First-principles data

compound & space group & theory & maximum magnetic moment on an individual atom [Bohr magnetons] & magnetisation μ$_{0M}$ [T] & magnitude of the spin polarization at the Fermi level [%] & magnetic energy difference ΔE = E$_{other}$ − E$_{FM}$ (lowest-energy other order) [meV per magnetic atom] \\
\hline
tetragonal Sc$_3$Co$_4$Pd$_2$In$_3$ & I4/mmm & r2SCAN & 1.44 & 0.00 & 0.00 & -75 \\